Calculated properties

At the PBE0-D3(BJ)/SMD//B3LYP-D4 level, the cleavage of the Si–Ge bond by aqueous OH⁻ in the SiHF2-GeH3 cluster model of SiGe (3 further explicit waters, etchant at 1 mol/L, an alternative to the lowest path found, associative path) (remark: this method missed its lab check; rough, as a constrained structure stands in for a saddle; ωB97M-V's barriers for Ge and SiGe are far above those from measured etch rates) shows a Gibbs energy barrier at 25 °C (largest rise from the reactants or any minimum reached first) of 42.7 kJ/mol. According to LC-ωPBE-D3(BJ)/SMD//B3LYP-D4, the cleavage of the Si–O bond by aqueous OH⁻ in the Si(OH)2F-OSiH3 cluster model of SiO2 (no further explicit waters, etchant at 1 mol/L, associative path) (remark: this method missed its lab check; with so few waters the separated reactants lie too high, so the etchant seems too reactive) has a Gibbs energy barrier at 25 °C (largest rise from the reactants or any minimum reached first) of 57.9 kJ/mol and a log10 of the Eyring rate per bond in s⁻¹ (25 °C, 1 mol/L of etchant) of 2.6. According to ωB97M-V/SMD//B3LYP-D4, the aqueous cleavage of the Si-Br bond of Si(SiH3)3-Br (a cluster model of silicon after a halogen's etch) by water (3 further explicit waters, in pure water, an alternative to the lowest path found, direct path with no adduct) (remark: this method missed its lab check; rough, as a constrained structure stands in for a saddle) has a Gibbs energy barrier at 25 °C (largest rise from the reactants or any minimum reached first) of 26.6 kJ/mol. At the PBE0-D3(BJ)/SMD//B3LYP-D4 level, the cleavage of the Ge–Si bond by aqueous HF2⁻ in the GeH(SiH3)F-SiH3 cluster model of SiGe (3 further explicit waters, etchant at 1 mol/L, an alternative to the lowest path found, associative path) (remark: this method missed its lab check; ωB97M-V's barriers for Ge and SiGe are far above those from measured etch rates) shows a Gibbs energy barrier at 25 °C (largest rise from the reactants or any minimum reached first) of 148.1 kJ/mol. At the r²SCAN-D4/SMD//B3LYP-D4 level, Si–H bond cleavage in SiH(SiH3)2-H (Si cluster model) by H2O in aqueous solution (3 further explicit waters, in pure water, an alternative to the lowest path found, direct path with no adduct) (remark: this method missed its lab check) shows a Gibbs energy barrier at 25 °C (largest rise from the reactants or any minimum reached first) of 111.8 kJ/mol. At the ωB97M-V/SMD//B3LYP-D4 level, the aqueous cleavage of the Ge-O bond of Ge(OH)3-OSiH3 (a cluster model of SiGe's oxide) by NH2OH (by its O) (3 further explicit waters, etchant at 1 mol/L, an alternative to the lowest path found, associative path) (remark: this method missed its lab check) shows a Gibbs energy barrier at 25 °C (largest rise from the reactants or any minimum reached first) of 60.7 kJ/mol. At the ωB97M-V/C-PCM//B3LYP-D4 level, the aqueous cleavage of the Si-O bond of Si(OH)3-OSO2OH (a cluster model of SiO2 in sulfuric acid) by water (3 further explicit waters, in pure water, an alternative to the lowest path found, associative path) (remark: this method missed its lab check) shows a Gibbs energy barrier at 25 °C (largest rise from the reactants or any minimum reached first) of 51.5 kJ/mol. According to ωB97M-V/C-PCM//B3LYP-D4, the aqueous oxidation of the Ga-P bond of Ga(OH)2(H2O)-PH2 (a cluster model of GaP) by H2O2 with H3O⁺ (3 further explicit waters, etchant at 1 mol/L, its parts already together, multistep oxidation) (remark: this method missed its lab check; probably too high, as this functional overestimates saddles with a long O-O bond; the metal has fewer neighbors than in many solids, so may react far more easily than its film; the metal may hold too few waters; ωB97M-V's barriers on metals are below measured ones) has a Gibbs energy barrier at 25 °C (largest rise from the reactants or any minimum reached first) of 100.4 kJ/mol and a log10 of the Eyring rate per bond in s⁻¹ (25 °C, 1 mol/L of preassociated etchant) of -4.8. According to ωB97M-V/C-PCM//B3LYP-D4, the aqueous Si–Ge oxidation reaction between H2O2 and the SiH2(OH)–Ge(SiH3)3 molecular cluster model of SiGe (3 further explicit waters, etchant at 1 mol/L, an alternative to the lowest path found, multistep oxidation) (remark: this method missed its lab check; ωB97M-V's barriers for Ge and SiGe are far above those from measured etch rates) has a Gibbs energy barrier at 25 °C (largest rise from the reactants or any minimum reached first) of 91.7 kJ/mol. According to ωB97M-V/SMD//B3LYP-D4, the aqueous cleavage of the P-O bond of PO(OH)2-OPO(OH)2 (a cluster model of phosphosilicate glass) by F⁻ (3 further explicit waters, etchant at 1 mol/L, associative path) (remark: this method missed its lab check) has a Gibbs energy barrier at 25 °C (largest rise from the reactants or any minimum reached first) of 77.1 kJ/mol, a log10 of the Eyring rate per bond in s⁻¹ (25 °C, 1 mol/L of etchant) of -0.7 and a log10 of the second-order Eyring rate constant per bond in L mol⁻¹ s⁻¹ (25 °C, dilute limit) of 7.3. At the LC-ωPBE-D3(BJ)/SMD//B3LYP-D4 level, the aqueous cleavage of the Si-N bond of Si(CH3)(NH2)2-NHSiH3 (a cluster model of SiCN) by acid hydrolysis with H3O⁺ (3 further explicit waters, etchant at 1 mol/L, an alternative to the lowest path found, associative path) (remark: this method missed its lab check; ωB97M-V's Si-N barriers are far below those from measured etch rates) shows a Gibbs energy barrier at 25 °C (largest rise from the reactants or any minimum reached first) of 77.1 kJ/mol. At the ωB97M-V/SMD//B3LYP-D4 level, acetic acid-induced Si–O scission in Si(OSiH3)2(OH)-OSiH3 (a cluster mimicking SiO2) in aqueous medium (3 further explicit waters, etchant at 1 mol/L, associative path) (remark: this method missed its lab check) shows a Gibbs energy barrier at 25 °C (largest rise from the reactants or any minimum reached first) of 79.2 kJ/mol, a log10 of the Eyring rate per bond in s⁻¹ (25 °C, 1 mol/L of etchant) of -1.1 and a log10 of the second-order Eyring rate constant per bond in L mol⁻¹ s⁻¹ (25 °C, dilute limit) of -1.1.